DFT results

1. Ca2In2O5 in I4/mmm: r²SCAN (remark: doubtful: the k-mesh, or the interpolation on it, may be too coarse) G_VRH 47.32 GPa, modulus of elasticity (Hill average) 120.2 GPa, Poisson's ratio (Hill) 0.271
2. FeCo3 in P-6m2: LDA computed bandgap 0.00 eV